Compound & Symmetry & Functional & Result \\
\hline
TiZr4In & P2/m & TM & N(E) within ~0.4 eV of EF 1.290 states/eV per atom \\
LuInSc2Tl4Se8 & C2/m & TM & calculated band gap 0.00 eV \\